Ni4FeO5 in I4/m was studied in r2SCAN+U, where its lead of parallel spins over the best other order equals -103 meV per magnetic atom.
Within r2SCAN, Nb₂MnFe₂Si in No. 63 is found to have a lead of parallel spins over the best other order of -35 meV per magnetic atom.
Cu₅AuGe₅BO₁₈ in No. 1 was studied in r2SCAN+U, where its lead of parallel spins over the best other order equals -17 meV per magnetic atom.
Sr₂CeRuO₆ in No. 14 was studied in r2SCAN, where its lead of parallel spins over the best other order equals -1.1 meV per magnetic atom.